First-principles data

We ran r²SCAN+rVV10 on LuBiO3 (space group R3c) and found that its calculated band-gap energy is 3.41 eV. When Ag2Mg2TeO6 (space group C2/m) is calculated with HSE06, the calculated band-gap energy is 2.62 eV. We ran r²SCAN on YPb2 (space group Cmcm) and found that its calculated band-gap energy is 0.00 eV. We ran r²SCAN on cubic Laves phase LaOs2 and found that its calculated band-gap energy is 0.00 eV. As measured, LaOs2 (Fd-3m) has a band gap of 0 eV (C15, a metal, no gap). We ran an optimally tuned hybrid with spin-orbit coupling on MgBe2Se3 (space group Cc) and found that its calculated band-gap energy is 4.25 eV. When Zn5Te4Se (space group P3m1) is calculated with G0W0 with spin-orbit coupling, the calculated band-gap energy is 1.50 eV. When MgCdZn2O4 (space group I-42m) is calculated with HSE06, the calculated band-gap energy is 2.48 eV. We ran r²SCAN on IrGeAs (space group Pmn2_1) and found that its calculated band-gap energy is 0.06 eV.